Calculated properties

Compound, Space group, System, Theory, Result
cubic Ba2O6SnTi, Fm-3m, -, DFT-PBE, lowest optical phonon at the zone centre (negative if imaginary) 113.9 cm⁻¹; mean electronic relative permittivity 5.334; long-wavelength refractive index (mean over directions) 2.310; birefringence (extraordinary less ordinary index) 0.000
orthorhombic BaO6SrZr2, Pmm2, uniaxial strain ∥ [100]: -3%, HSE06@PBE, calculated band gap 5.27 eV